Calculated properties

Task: estimate the GGA-PBEsol result for cubic SrVO3 (+1% uniaxial strain parallel to [110]) (remark: doubtful).
Answer: net spin moment 0.1 μB/atom

Task: estimate the r²SCAN+D4 result for C2CuN2Se2 (C2/m, monoclinic).
Answer: net spin moment 0.1 μB/atom

Q: What does revM06 give for NdSH (P4/nmm, tetragonal)?
A: The net spin moment is 1.0 μB/atom.

Q: What does r²SCAN give for Mn2Co4SiGe (P4/mmm, tetragonal) (ε_biax = +2% in the (001) plane, all other strains zero)?
A: The net spin moment is 1.3 μB/atom.

Q: What does LDA+U give for YFeC2 (Amm2, orthorhombic)?
A: The net spin moment is 0.1 μB/atom.

Q: What does r²SCAN give for Ni3In2 (P-3m1) (on the lattice of Au3In2)?
A: The net spin moment is 0.2 μB/atom.

Q: What does WC give for SrFeAlSe4 (P4/nbm, tetragonal) (at 2 gigapascals)?
A: The net spin moment is 0.6 μB/atom.

Q: What does AM05 give for Fe2Pd3Ni3 (Pm, monoclinic) (ε_biax = -1.5% in the (001) plane)?
A: The net spin moment is 1.0 μB/atom.